Simulation summary

Σ3 (112)[1-10] symmetric tilt CSL boundary in CsCl-type IrAl with Ir substituted by Cl, solute at the most compressed Ir site of the GB, 1 atom per 0.88 nm² by r2SCAN (remark: not checked against measurements) => segregation energy relative to a substitutional site in bulk IrAl (negative = favorable segregation) -0.35 eV